When a surface Si atom (bonded to 3 Co and 3 Si, and to F of the adsorbate; 0.1 Å below the adsorbate-free surface's top heavy atom; one of 2 alike) beside reacted XeF2 (split into Xe (with no bond to the surface) and 2 × F (on Si)) on bare CoSi2(111) slab whose topmost trilayer is Si–Co–Si (coverage 0.91 per nm²) is calculated with r2SCAN on r2SCAN+rVV10 geometries (remark: other products may be lower), the Bader charge of Si (ground state) is 1.18 e and the Bader charge of Si (with the core hole, counting its charge) is 0.40 e.

We ran r2SCAN+rVV10 on the reaction butanal → C4H8O* (in which the surface's Si-N bond parts) on amorphous Si3N4 with 4.3 NH2 and 4.3 NH per 100 Å² of surface (1.16 nm² cell) (remark: not checked against measurements; its edge-sharing tetrahedra may be unusually reactive; one patch of a glass that a learned potential made; the slab has a lower form) and found that its reaction energy (from the separated reactants to the adsorbed products) is -1.63 eV.

When a H–Ga defect pair (H_i–Ga_Si) in 4H-carborundum (4H polytype, charge 0, C1 symmetry, local vibrational mode: the 2nd highest of 3, a bend or wag of H across its bond to C) is calculated with DFT (r2SCAN), the harmonic wavenumber is 1319 cm-1, the harmonic wavenumber (D in place of the defect's H) is 997 cm-1 and the harmonic wavenumber (¹³C in place of ¹²C at a C 1.10 Å from the defect's H) is 1315 cm-1.

When an O atom (bonded to 1 In and 2 Ga; 2.80 Å from the defect) at an O vacancy holding two H (charge +2; as one H on metal and a hydroxyl; the missing O was bonded to 2 Ga and 1 Zn; nearest metals Ga at 1.9 Å, Ga at 1.9 Å, Zn at 2.6 Å, In at 3.6 Å and Ga at 3.8 Å) in amorphous InGaZnO4 of low density (5.24 g/cm³) is calculated with HSE06 on r2SCAN geometries (remark: such values missed their lab check; a learned potential made the glass), the quadrupole coupling C_Q of ¹⁷O is 3.62 MHz.

We ran LAK on r2SCAN geometries on an O atom (bonded to 3 Ga at 1.83 to 2.05 Å) in amorphous Ga2O3 (a-Ga2O3) (defect-free, quenched sample 3) (remark: such values missed their lab check; a learned potential made the glass; the sign means little, as η is near 1) and found that its quadrupole coupling C_Q of ¹⁷O is -2.39 MHz.

When gaseous YCl2(NH3) (name: amminedichloroyttrium) is calculated with ωB97M-V//ωB97X-D3(BJ) (remark: not checked against measurements), the adiabatic ionization energy is 5.54 eV.

We ran transition-state theory on HSE06-D3(BJ)//r2SCAN+rVV10 on the reaction SiH2Cl2(g) → SiH2Cl* + Cl* (dissociative adsorption) at the two atoms of the upper terrace's last dimer (bare Si and bare Si) on 2×1-reconstructed Si(001) with rebonded SB steps, otherwise H-terminated (4.73 nm² cell) (remark: r2SCAN+rVV10 missed its lab check on barriers) and found that its log10 of the rate of crossing the barrier in s⁻¹ (from the gas at 1 Torr, per free site, 400 °C) is 3.3, its log10 of the rate of crossing the barrier in s⁻¹ (from the gas at 1 Torr, per free site, 600 °C) is 2.9, its log10 of the rate of crossing the barrier in s⁻¹ (from the gas at 1 Torr, per free site, 800 °C) is 2.7, its log10 of the rate of crossing the barrier in s⁻¹ (from the gas at 1 Torr, per free site, 1000 °C) is 2.6, its log10 of the rate constant of crossing the barrier in s⁻¹ (from the adsorbed state, 400 °C) is 11.1 and its log10 of the rate constant of crossing the barrier in s⁻¹ (from the adsorbed state, 600 °C) is 11.2.

When the conversion of adsorbed MoCl4 and adsorbed boron into adsorbed MoCl3 and adsorbed BCl on Mo(321) is calculated with optB88-vdW//rev-vdW-DF2 (remark: the same calculation in rev-vdW-DF2 missed its lab check; a lower path, on which other bonds change too, may exist; a reactant or product has no intact minimum), the activation barrier from the separately adsorbed reactants is 1.05 eV.

When the surface vacancy on fcc Ir(210) (ideal cut) is calculated with PBEsol + transition-state theory with r2SCAN vibrations (remark: the same calculation in r2SCAN missed its lab check on pure metals' adatoms; this ideal face wouldn't be stable in equilibrium), the log10 of the defect's own diffusion coefficient in cm²/s at 300 °C (along [001]) is -15.6.

When an O atom (bonded to 3 In at 2.07 to 2.13 Å) in amorphous In-Ga-O with In:Ga = 3:1 (defect-free, quenched sample 4) is calculated with r2SCAN with semicore states (remark: such values missed their lab check; a learned potential made the glass), the quadrupole coupling C_Q of ¹⁷O is 5.89 MHz.

We ran r2SCAN+rVV10 on monoclinic P21/c Hf0.5Zr0.5O2 with 18.8% cation-site Tm doping and 4.69% of O sites vacant for charge compensation (stress-free, one quasi-random Hf13Zr13Tm6O61 cell) and found that its density is 8.043 g/cm³ and its effective polar phonon frequency is 338 cm-1.

We ran r2SCAN + harmonic transition-state theory on F_i diffusion in nickel monoaluminide (space group Pm-3m) (remark: not checked against measurements; most of the impurity would be trapped at vacancies, so a measured diffusivity would be lower) and found that its log10 of the diffusivity in m²/s (100 °C) is -11.8, its log10 of the diffusivity in m²/s (400 °C) is -9.7, its log10 of the diffusivity in m²/s (800 °C) is -8.8, its activation energy of diffusion (Arrhenius slope at 400 °C) is 0.35 eV and its log10 of the diffusion prefactor D0 in m²/s (400 °C) is -7.1.

When the gas-phase ion-pair formation e⁻ + dmae → CH2NMe2⁻ + HCHO⁺ + e⁻ (parent molecule: 2-dimethylaminoethoxyl radical) is calculated with B2GP-PLYP-D3(BJ)//ωB97X-D3(BJ) (remark: not checked against measurements), the thermochemical threshold energy at 0 K is 11.24 eV.

When P21/c-phase Hf0.5Zr0.5O2 with 6.25% of cation sites Ga, 6.25% of cation sites Sc and 3.12% of O sites vacant to compensate charge (stress-free, one quasi-random Hf14Zr14Ga2Sc2O62 cell) is calculated with hybrid DFT (HSE06) (remark: not checked against measurements), the mean optical permittivity is 4.30.

We ran BEEF-vdW on rev-vdW-DF2 geometries on an ordered monolayer of the thiol C11H24S (R-SH → RS* + H*, R = undecyl, H* on a surface anion) on alpha-phase Al2O3 with a clean exposed (0001) plane (2.56 molecules per nm², 1 per cell) (remark: not checked against measurements) and found that its reaction energy per molecule (from the uncoated surface and the gas, negative if favourable) is -1.83 eV.

We ran PBEsol (partly with r2SCAN force constants) + T-matrix and Boltzmann transport on a substitutional I dopant (IC) in carbon (space group Fd-3m) (charge +1, no free-carrier scattering, 1e20 defects/cm³) (remark: the same calculation in r2SCAN missed its lab check on dopants that give free carriers; from a small supercell, whose images affect the defect strongly; the force constants are rough) and found that its lattice thermal conductivity at 300 K (free paths limited by boundaries to 20 nm) is 58.8 W/(m K), its lattice thermal conductivity at 300 K (free paths limited by boundaries to 100 nm) is 140 W/(m K) and its lattice thermal conductivity at 300 K (free paths limited by boundaries to 1000 nm) is 226 W/(m K).

We ran HSE06 on r2SCAN+rVV10 geometries on Si in place of Hf at the 180° domain wall on (010) in polar orthorhombic (Pca21) HfO2 (with the tetragonal pattern reversed and the polar layers in register, which is locally Pbca, charge 0, defect at (0, 0, 0) of the non-polar parent's cell, one defect per 53 Å² of wall, wall moving with oxygen crossing the cation plane) (remark: not checked against measurements) and found that its barrier for the wall to step through the defect (easier direction) is 0.461 eV, its barrier for the wall to step through the defect (harder direction) is 0.916 eV, its highest overall climb for the wall to pass the defect (easier direction) is 1.343 eV, its highest overall climb for the wall to pass the defect (harder direction) is 1.349 eV and its barrier for the same area of wall without the defect is 0.930 eV.

When (cyclopentadienyl)tris(dimethylamido)hafnium adsorbed on a full inhibitor layer of methanesulfonic acid (bound by MeSO3H → CH3SO3* + ½ H2; 5.4 per nm²) on clean Cu(111) (1.48 nm² cell) is calculated with r2SCAN+rVV10 (remark: not checked against measurements; the reference layer relaxed to a lower form), the molecular adsorption energy (negative if bound) is -0.74 eV.

We ran ωB97X-D3(BJ) on gaseous RhF4⁺ (singlet, cation of: rhodium tetrafluoride) (remark: a ground state's spin is unsure) and found that its Hirshfeld charge on the Rh atom is 1.22 e and its Hirshfeld charge on each F atom is -0.05 e.

When H2O adsorbed on Ru(0001) precovered with 1.3 PhEt per nm² (1.59 nm² cell, PhEt: ethylbenzene) is calculated with optB88-vdW//rev-vdW-DF2 (remark: the same calculation in rev-vdW-DF2 missed its lab check on clean surfaces; the clean surface's cell may differ in width), the change in adsorption energy from the clean surface (positive if weaker) is 0.06 eV.

When interstitial F in monoclinic ZrO2 (space group P21/c) (net spin 1 μB at charge 0 and 0 μB at charge -1, in a metastable form at charge 0) is calculated with HISS (remark: the host also self-traps holes; from an extrapolated curve; such barriers missed their lab check, and real ones can be far lower), the classical capture barrier from the configuration-coordinate curves (hole capture at charge -1) is 0.00 eV.

When a (201) twin boundary in C54-structured TiSi2 (with a the shortest axis and c the longest) is calculated with DFT (r2SCAN), the radius of the largest interstitial hole, to the nearest nucleus is 2.06 Å.

When interstitial Fe inside the layer in free-standing monolayer 2H-MoTe2 is calculated with r2SCAN+rVV10 + spin-orbit coupling (remark: such values missed their lab check), the transition level above valence band (+2/+1) is -0.64 eV, the transition level below conduction band (+2/+1) is 1.68 eV, the transition level relative to the vacuum level (+2/+1) is -5.59 eV, the transition level above valence band (+1/0) is 0.27 eV, the transition level below conduction band (+1/0) is 0.77 eV and the transition level relative to the vacuum level (+1/0) is -4.68 eV.

We ran hybrid DFT (HSE06) on a H–Ga defect pair (H_i–Ga_Si) in α-quartz silicon dioxide (space group P3221) (charge -1, spin 1/2, about C1 symmetry, nucleus: Ga with 3 O at 1.82 to 1.93 Å, part of the defect and with the most spin) (remark: this charge is never the stable one) and found that its quadrupole coupling eQVzz/h of ⁶⁹Ga is 20.1 MHz, its field-gradient asymmetry η is 0.51, its net spin on the atom (in its Voronoi cell) is 0.557 electrons, its net s spin on the atom (in its PAW sphere) is 0.224 electrons, its net p spin on the atom (in its PAW sphere) is 0.147 electrons and its net d spin on the atom (in its PAW sphere) is 0.003 electrons.

When an ordered monolayer of the thiol C12H26S (R-SH → RS* + H*, R = dodecyl, H* on a surface anion) on clean monoclinic HfO2(001) (2.53 molecules per nm², 2 per cell) is calculated with optB88-vdW on rev-vdW-DF2 geometries (remark: this kind of calculation missed its lab check; such changes were mostly too negative; includes a rearrangement of the surface), the change in work function on coating (the step in the vacuum level, with no band bending) is -0.75 eV.

We ran PBE0-D3(BJ)//ωB97X-D3(BJ) on the gas-phase ion-pair formation e⁻ + MoCl5(SH) → MoCl5⁻ + SH⁺ + e⁻ (remark: not checked against measurements) and found that its thermochemical threshold energy at 0 K is 7.01 eV.

When rutile TiO2 with 1 Mg for Ti and 1 O vacancy in 8 formula units (lowest arrangement found, (110) film clamped to the lattice of RuO2, space group P1, the ideal rutile cell's axes a ≤ b) is calculated with DFT-PBEsol (remark: not checked against measurements; for one orientation of the dopants; undoped rutile TiO2 comes out much too soft; includes local shifts around the defects), the mean polar displacement of Ti along a is 0.008 Å, the mean polar displacement of Ti along b is 0.005 Å and the mean polar displacement of Ti along c is 0.137 Å.

When CH2C(CH2)O* dissociation to CH2C(CH)O* + H* at the (111) surface of platinum is calculated with harmonic transition-state theory on r2SCAN+rVV10//rev-vdW-DF2 (remark: the same calculation in rev-vdW-DF2 missed its lab check on barriers), the log10 of the forward rate constant in s⁻¹ (200 °C) is 3.5, the log10 of the forward rate constant in s⁻¹ (300 °C) is 5.3, the log10 of the forward rate constant in s⁻¹ (400 °C) is 6.5 and the log10 of the backward rate constant in s⁻¹ (300 °C, per site at unit coverages) is 6.5.

When an H on metal at an O vacancy holding two H (charge +2) in amorphous In-Zn-O with In:Zn = 1:1 is calculated with DFT (r2SCAN) (remark: such values missed their lab check, which had only other elements; a learned potential made the glass; some sites aren't minima in HSE06), the size of the quadrupole coupling C_Q of ²H (mean over 4 sites) is 0.042 MHz, the size of the quadrupole coupling C_Q of ²H (lowest of 4 sites) is 0.037 MHz, the size of the quadrupole coupling C_Q of ²H (highest of 4 sites) is 0.049 MHz and the scatter (1σ) of the size of the quadrupole coupling C_Q of ²H (over 4 sites) is 0.006 MHz.

When the gas-phase reaction [ZnH(vinyl)]2 → 2 ZnH(vinyl) is calculated with a collision-limit estimate on ωB97M-V//PBE0-D3(BJ) (remark: not checked against measurements; at the collision or kT/h limit), the log10 of an upper bound on the high-pressure rate constant in s⁻¹ (200 °C) is 13.0.

When P on Ga's site in zinc-blende GaAs (space group F-43m) (charge +1, spin 1/2, about C3v symmetry, nucleus: As with 4 Ga at 2.45 Å, 7.99 Å from the atom with the most spin, mean of 6 alike) is calculated with r2SCAN on HSE06 geometries (remark: rough, as it's sensitive to the k-mesh; the isotropic part lacks core polarization; in a test radical the isotropic part was over 25% off the all-electron value), the isotropic ⁷⁵As hyperfine coupling a is 21.0 MHz and the axial ⁷⁵As hyperfine coupling b (A∥ = a + 2b) is 0.54 MHz.

We ran r2SCAN-D4//ωB97X-D3(BJ) on the gas-phase EI fragmentation pathway YI3 + e⁻ → YI2 + I⁺ + 2e⁻ (remark: not checked against measurements; includes a large, rough spin-orbit shift) and found that its thermochemical threshold energy at 0 K is 14.31 eV.